Calculated properties

Compound, Space group, System, Theory, Remark, Result
As3B4Ga2Sb3, "P3m1, no. 156", ε_biax = -1% in the (0001) plane, DFT (r2SCAN), without LO-TO splitting, top zone-centre optical mode 659 cm^-1
Hf2O8TaY, "I-4m2, no. 119", at the lattice parameters of YGe2TaO8, DD-RSH-CAM, -, calculated minimum direct band gap 6.279 eV
GeNiSi, "F-43m, no. 216", -, optPBE-vdW, -, incompressibility 113 GPa
Ni5GeGa, P4/mmm, -, hybrid DFT (HSE06), -, lowest optical phonon frequency at Γ (imaginary shown as negative) 127.2 cm^-1